[r2SCAN] Sr(BF4)2 (C2/m): hole eff. mass (b direction) = 4.3 m0, hole effective mass along a direction 6° from [10−1] = 26 m0, hole effective mass at 24 degrees from the direction perpendicular to the ab plane = 30 m0
[r2SCAN] Ca2Fe2N3 (No. 12): hole eff. mass (b direction) = 1.0 m0, hole effective mass along a direction 8° from [101] = 1.2 m0, hole mass 22° off the c-axis = 4.3 m0
[HSE06] CeLuCu2O2S2 (P4mm): maximum magnitude of the atomic-sphere moment μ(Ce) = 0.92 μ_B
[r²SCAN+rVV10] Cs2BeTiTe4 (No. 70): principal EFG component Vzz at the Cs site = 3.30 ×10²¹ V/m², (Vxx − Vyy)/Vzz at the Cs site = 0.66, Cs quadrupolar coupling magnitude = 0.274 MHz, maximum cesium nuclear quadrupole resonance (NQR) frequency = 0.056 MHz, principal EFG component Vzz at the Be site = -0.041 ×10²¹ V/m², (Vxx − Vyy)/Vzz at the Be site = 0.47
[r²SCAN with spin–orbit coupling] Cs2Cu2ZrS4 (C222): spin-orbit-induced spin splitting in the valence band = 26 meV, spin-orbit-induced spin splitting in the conduction band = 0.00 meV, spin-splitting coefficient α for conduction electrons = 0.05 eV Å
[r2SCAN] SrAlGe (No. 187): average volume per atom = 25.4 Å3/atom
[r2SCAN] Sm5DyN6 (C2/m) (remark: 4f levels left out): calculated Eg = 0.21 eV
[r²SCAN+rVV10] Ba3ZnGa (No. 63): shear elastic modulus = 11.8 GPa, E-modulus = 28.8 GPa, Poisson coefficient = 0.22, ρ = 4.70 g/cm3, modulus of hydrostatic compression = 16.9 GPa, A^U = 0.55
[r2SCAN] K3Cr11S18 (No. 12): splitting between the top valence band and the next same-spin band = 0.00 eV
[HSE06] K2Fe2O(C2O4)2Cl2·4H2O (Fdd2): calculated Eg = 3.81 eV
[r2SCAN] V5Si (No. 65): average atomic basin volume of vanadium from Bader analysis = 12.1 Å^3, average atomic basin volume of silicon from Bader analysis = 17.8 Å^3
[r2SCAN] Pd14CuGa (No. 38): palladium 4d occupation number per atom = 9.3, centre of gravity of the occupied Pd 4d states with respect to the Fermi energy = -2.57 eV, copper 3d occupation number per atom = 9.8, centre of gravity of the occupied Cu 3d states with respect to the Fermi energy = -2.08 eV, gallium 4s occupation number per atom = 1.2, centre of gravity of the occupied Ga 4s states with respect to the Fermi energy = -7.02 eV
[r2SCAN] Ba2Mg9Al3 (No. 15): barium 5p occupation number per atom = 6.0, centre of gravity of the occupied Ba 5p states with respect to the Fermi energy = -13.80 eV, aluminum 3p occupation number per atom = 3.8, centre of gravity of the occupied Al 3p states with respect to the Fermi energy = -1.89 eV
[r2SCAN] ZrV2B2 (No. 139): ρλ figure of merit along the worst transport axis = 11.9 ×10⁻¹⁶ Ω m²
[r2SCAN] Cu3Au12Al (No. 123): unscreened plasma energy of the conduction electrons = 6.92 eV, smallest principal Drude plasma energy ħω_p = 6.64 eV, LSPR quality factor −ε′/ε″ (λ = 633 nm) = 2.3, solar-weighted absorptance of an optically thick sample = 23 %, visible transmittance T_vis at a film thickness of 10 nm = 50 %, bandwidth of hyperbolic dispersion = 0.00 eV
[r2SCAN] Sc3Ir7P4 (C2/m): average volume per atom = 14.9 Å3/atom